DFT results

amorphous InGaZnO4, In atom (bonded to 4 O and 1 H; to 5 O without the defect; 1.89 Å from the defect) at interstitial H (charge -1; as H on metal; nearest metals Zn at 1.7 Å, In at 1.9 Å, Zn at 2.7 Å, In at 2.9 Å and Ga at 3.3 Å); DFT-r2SCAN (remark: such values missed their lab check, which had only other elements; a learned potential made the glass; usually not the lowest form at this charge; includes a lasting rearrangement of the glass); ¹¹⁵In NQCC (C_Q) 244 MHz; EFG tensor asymmetry 0.30